DFT results

Compound & Symmetry & Theory & Result \\
\hline
PtPdNi$_{2}$ & I4/mmm & SCAN & net spin moment 0.6 μB/atom \\
Ga$_{5}$BN$_{4}$P$_{2}$ & P3m1 & DFT (r2SCAN) & theoretical density 5.144 g/cc; mean NN distance 1.927 Å; unit cell dimension a 3.284 Å; c lattice constant 16.50 Å; mean radius of the first coordination shell around the phosphorus site 2.151 Å \\